First-principles data

PBEsol gives magnesium at the Σ7 (321)[-111] symmetric tilt grain boundary in fcc copper (one solute atom per 0.96 nm²) (remark: only its sign in r2SCAN was checked against measurements) a change in Griffith work of interfacial separation per solute atom (Rice-Wang, negative if embrittling), solute at the energetically preferred site on either fracture surface of -0.27 eV. RPBE predicts that C sitting interstitially at the (131) twin boundary in TiSi2 (C54 structure) (one solute atom per 0.73 nm², with a the shortest axis and c the longest) (remark: not checked against measurements) has a free-surface minus interface segregation energy per solute atom (Rice-Wang, negative = embrittling), with the solute at its as-cleaved surface site of -0.03 eV. RPBE predicts that Cl on the Mo site at the (112)[1-10] symmetric tilt grain boundary in C11b MoSi2 (one solute atom per 0.82 nm²) (remark: not checked against measurements) has a change in Griffith work of interfacial separation per solute atom (Rice-Wang, negative if embrittling), solute at the energetically preferred site on either fracture surface of -4.76 eV. r2SCAN predicts that S substituting for Cu at the metastable form of the coincidence interface of Al-terminated θ-CuAl2(001) with N-terminated WC-type TaN(0001) (one solute atom per 1.08 nm², matched at 3:15 surface cells, rotated by 15°, TaN strained by 0.1% and -3.7%) (remark: this method missed its lab check; an idealized interface, with no sites tried inside the TaN; the clean interface may be only metastable; a lower structure may exist; the fracture surfaces are metastable; a lower, rearranged form isn't counted; the conductor would break within itself first) has a Δ(2γ_int) per solute atom in the Rice-Wang model, solute on the CuAl2 fracture surface (negative = embrittling) of -0.95 eV and a ΔW_sep (solute on the CuAl2 fracture surface) of -0.14 J m⁻². PBEsol predicts that H segregated at the Σ3 (111)[1-10] symmetric tilt grain boundary in fcc Ir (one solute atom per 0.77 nm²) (remark: only its sign in r2SCAN was checked against measurements) has a free-surface minus interface segregation energy per solute atom (Rice-Wang, negative = embrittling), with the solute at its as-cleaved surface site of -1.43 eV. r2SCAN+rVV10 predicts that F at the coincidence interface between Rh(111) and bilayer graphene (one solute atom per 0.81 nm², matched at 13:16 surface cells, rotated by 13.9°, graphene strained by -1.6% and -1.6%) (remark: the same calculation in r2SCAN missed its lab check; an idealized interface, with no sites tried inside the graphene; the host has moments that may be an artifact) has a change in Griffith work of interfacial separation per solute atom (Rice-Wang, negative if embrittling), solute on the rhodium fracture surface of -0.63 eV and a ΔW_sep per unit area, solute staying with the Rh slab on separation of -0.12 J m⁻². RPBE predicts that O at the (11-21)[1-100] symmetric tilt grain boundary of hcp Ru (one solute atom per 0.84 nm²) (remark: only its sign in r2SCAN was checked against measurements) has a change in Griffith work of interfacial separation per solute atom (Rice-Wang, negative if embrittling), solute at the energetically preferred site on either fracture surface of -3.84 eV. r2SCAN predicts that interstitial C at the coincidence interface of tetragonal MoSi2(110) with Ti(0001) (one solute atom per 0.71 nm², matched at 4:9 surface cells, rotated by 0.1°, Ti strained by 2.8% and 2.5%) (remark: this method missed its lab check; an idealized interface, with no sites tried inside the Ti; the conductor would break within itself first) has a change in Griffith work of interfacial separation per solute atom (Rice-Wang, negative if embrittling), solute on the titanium fracture surface of 0.04 eV and a ΔW_sep per unit area, solute staying with the Ti slab on separation of 0.01 J m⁻². PBEsol predicts that C-for-Si substitution at the fluorite NiSi2 Σ3 (111)[1-10] STGB (one solute atom per 0.88 nm²) (remark: not checked against measurements) has a change in Griffith work of interfacial separation per solute atom (Rice-Wang, negative if embrittling), solute at the energetically preferred site on either fracture surface of -0.49 eV. r2SCAN gives Mg at the coincidence interface of Ru(0001) with β-Si3N4(0001) (one solute atom per 1.58 nm², matched at 25:3 surface cells, rotated by 30°, Si3N4 strained by 2.6% and 2.6%) (remark: this method missed its lab check; an idealized interface, with no sites tried inside the Si3N4) a change in Griffith work of interfacial separation per solute atom (Rice-Wang, negative if embrittling), solute on the ruthenium fracture surface of 0.13 eV and a ΔW_sep per unit area, solute staying with the Ru slab on separation of 0.01 J m⁻². r2SCAN gives substitutional Cl at the Al site of the Σ5 (310)[001] symmetric tilt grain boundary in CsCl-type RuAl (one solute atom per 0.84 nm²) (remark: not checked against measurements) a change in Griffith work of interfacial separation per solute atom (Rice-Wang, negative if embrittling), solute at the energetically preferred site on either fracture surface of -2.89 eV, a change in work of separation per area, solute in the most favourable surface site on either side of the fracture of -0.55 J m⁻² and a surface segregation energy from a substitutional site in bulk RuAl, solute at its most stable site on either fracture surface (negative if bound) of -4.72 eV. PBEsol predicts that substitutional Zn at the Ni site of the Σ5 (310)[001] symmetric tilt grain boundary in CsCl-type NiAl (one solute atom per 0.78 nm²) (remark: not checked against measurements) has a free-surface minus interface segregation energy per solute atom (Rice-Wang, negative = embrittling), with the solute at its as-cleaved surface site of -1.11 eV.